First-principles data

rhombohedral AgAuF₆ (No. 148)
functional: r2SCAN
K/G: 1.12
longitudinal sound velocity: 1.89 km s⁻¹
transverse elastic wave velocity v_t: 1.20 km s⁻¹
average speed of sound: 1.32 km s⁻¹
θ_D: 154 K
minimum lattice thermal conductivity κ_min: 0.36 W/(m·K)

ZnMnF6 (P-31c)
functional: r²SCAN+U
K/G: 1.37
longitudinal sound velocity: 4.74 km s⁻¹
transverse elastic wave velocity v_t: 2.88 km s⁻¹
average speed of sound: 3.18 km s⁻¹
θ_D: 421 K
minimum lattice thermal conductivity κ_min: 1.2 W/(m·K)

orthorhombic SrPtIn₄ (No. 63)
functional: r2SCAN
remark: metallic, and in good metals electrons carry most of the heat
K/G: 2.02
longitudinal sound velocity: 3.49 km s⁻¹
transverse elastic wave velocity v_t: 1.90 km s⁻¹
average speed of sound: 2.12 km s⁻¹
θ_D: 217 K
minimum lattice thermal conductivity κ_min: 0.48 W/(m·K)

orthorhombic Sr₂LaF₈ (No. 71)
functional: r2SCAN
K/G: 2.11
longitudinal sound velocity: 4.89 km s⁻¹
transverse elastic wave velocity v_t: 2.64 km s⁻¹
average speed of sound: 2.94 km s⁻¹
θ_D: 364 K
minimum lattice thermal conductivity κ_min: 0.98 W/(m·K)

monoclinic CaCuScS₃ (No. 11)
functional: r2SCAN
K/G: 1.82
longitudinal sound velocity: 5.84 km s⁻¹
transverse elastic wave velocity v_t: 3.29 km s⁻¹
average speed of sound: 3.66 km s⁻¹
θ_D: 405 K
minimum lattice thermal conductivity κ_min: 0.95 W/(m·K)

orthorhombic BaMg₂O₃ (No. 71)
functional: r2SCAN
K/G: 1.71
longitudinal sound velocity: 6.51 km s⁻¹
transverse elastic wave velocity v_t: 3.73 km s⁻¹
average speed of sound: 4.15 km s⁻¹
θ_D: 522 K
minimum lattice thermal conductivity κ_min: 1.4 W/(m·K)

cubic Ba₃Lu₂Zn₅O₁₁ (No. 216)
functional: r2SCAN
K/G: 2.34
longitudinal sound velocity: 4.98 km s⁻¹
transverse elastic wave velocity v_t: 2.60 km s⁻¹
average speed of sound: 2.90 km s⁻¹
θ_D: 355 K
minimum lattice thermal conductivity κ_min: 0.95 W/(m·K)

tetragonal Sr₅Si₂Bi (No. 140)
functional: r2SCAN
remark: metallic, and in good metals electrons carry most of the heat
K/G: 1.32
longitudinal sound velocity: 4.00 km s⁻¹
transverse elastic wave velocity v_t: 2.45 km s⁻¹
average speed of sound: 2.71 km s⁻¹
θ_D: 249 K
minimum lattice thermal conductivity κ_min: 0.47 W/(m·K)

rhombohedral Ni₂HfGeO₆ (No. 146)
functional: r²SCAN+U
K/G: 2.07
longitudinal sound velocity: 6.89 km s⁻¹
transverse elastic wave velocity v_t: 3.74 km s⁻¹
average speed of sound: 4.17 km s⁻¹
θ_D: 570 K
minimum lattice thermal conductivity κ_min: 1.7 W/(m·K)

orthorhombic RbTeF₅ (No. 62)
functional: r2SCAN
K/G: 1.90
longitudinal sound velocity: 2.61 km s⁻¹
transverse elastic wave velocity v_t: 1.45 km s⁻¹
average speed of sound: 1.61 km s⁻¹
θ_D: 184 K
minimum lattice thermal conductivity κ_min: 0.45 W/(m·K)

Pt2AuIn (I4/mmm)
functional: r2SCAN
remark: metallic, and in good metals electrons carry most of the heat
K/G: 4.05
longitudinal sound velocity: 3.80 km s⁻¹
transverse elastic wave velocity v_t: 1.64 km s⁻¹
average speed of sound: 1.85 km s⁻¹
θ_D: 215 K
minimum lattice thermal conductivity κ_min: 0.60 W/(m·K)

orthorhombic ZrCo₅Ga₇ (No. 44)
functional: r2SCAN
remark: metallic, and in good metals electrons carry most of the heat
K/G: 1.84
longitudinal sound velocity: 5.46 km s⁻¹
transverse elastic wave velocity v_t: 3.07 km s⁻¹
average speed of sound: 3.41 km s⁻¹
θ_D: 426 K
minimum lattice thermal conductivity κ_min: 1.1 W/(m·K)

NiCu2Zn3 (P-3m1)
functional: r2SCAN
remark: metallic, and in good metals electrons carry most of the heat
K/G: 3.85
longitudinal sound velocity: 4.75 km s⁻¹
transverse elastic wave velocity v_t: 2.09 km s⁻¹
average speed of sound: 2.36 km s⁻¹
θ_D: 305 K
minimum lattice thermal conductivity κ_min: 0.94 W/(m·K)

SrSnGe (P3m1)
functional: r2SCAN
remark: metallic, and in good metals electrons carry most of the heat
K/G: 1.64
longitudinal sound velocity: 3.89 km s⁻¹
transverse elastic wave velocity v_t: 2.26 km s⁻¹
average speed of sound: 2.51 km s⁻¹
θ_D: 242 K
minimum lattice thermal conductivity κ_min: 0.49 W/(m·K)

tetragonal V₆FeCo (No. 123)
functional: r2SCAN
remark: metallic, and in good metals electrons carry most of the heat
K/G: 2.08
longitudinal sound velocity: 6.14 km s⁻¹
transverse elastic wave velocity v_t: 3.32 km s⁻¹
average speed of sound: 3.71 km s⁻¹
θ_D: 477 K
minimum lattice thermal conductivity κ_min: 1.3 W/(m·K)

Fe2Si (P4/mmm)
functional: r2SCAN
remark: metallic, and in good metals electrons carry most of the heat
K/G: 2.02
longitudinal sound velocity: 7.24 km s⁻¹
transverse elastic wave velocity v_t: 3.95 km s⁻¹
average speed of sound: 4.41 km s⁻¹
θ_D: 597 K
minimum lattice thermal conductivity κ_min: 1.7 W/(m·K)